{"compound": "V5Ge", "space_group": "No. 65", "method": "PET-OMat-S (machine-learned potential)", "shear modulus (Hill average) [GPa]": 56.83, "Young's modulus (Hill average) [GPa]": 154.0, "Poisson's ratio (Hill average)": 0.355, "longitudinal speed of sound in a polycrystal [km/s]": 6.143, "transverse speed of sound in a polycrystal [km/s]": 2.915, "elastic Debye temperature [K]": 409.6}
{"compound": "Ni6BSn2", "space_group": "No. 225", "method": "PET-OMat-S (machine-learned potential)", "shear modulus (Hill average) [GPa]": 46.71, "Young's modulus (Hill average) [GPa]": 128.3, "elastic constant C11 [GPa]": 226.6, "elastic constant C12 [GPa]": 138.9, "elastic constant C44 [GPa]": 48.73, "Poisson's ratio (Hill average)": 0.373}